Calculated properties

We ran PBEsol on rhombohedral Sb (R-3m) and found that its Drude plasma energy ħω_p averaged over directions is 2.486 eV, its ħω_p,ab is 2.705 eV, its Drude plasma energy ħω_p along the c axis is 1.974 eV, its (ρλ)_avg over directions is 73.04 10⁻¹⁶ Ω m² and its basal-plane resistivity scaling figure of merit (ρ0λ) is 67.25 10⁻¹⁶ Ω m².